We ran r²SCAN on rhombohedral BaSrCd3Hg (R3m) and found that its density is 7.285 g/cm³, its mean distance to the nearest neighbour is 3.285 Å, its lattice constant a is 6.194 Å, its lattice constant c is 15.70 Å, its mean distance from Hg to its 6 nearest neighbours is 3.169 Å and its mean distance from Cd to its 6 nearest neighbours is 3.121 Å.
When the (010) surface of Co2P2O7 (P21/c) (4.8 Å film) is calculated with r²SCAN (remark: not the ground state), the largest spin moment on one atom is 2.612 μB.
We ran r²SCAN on tetragonal NiAu2 (I4/mmm) and found that its density of states within about 0.4 eV of the Fermi level is 1.147 states/eV per atom.
We ran r²SCAN on Va_Pt⁰ (site 1 of 4) in monoclinic VMoPt4Si6 (Pm) (24-atom cell) and found that its density of states within about 0.4 eV of the Fermi level is 0.261 states/eV per atom.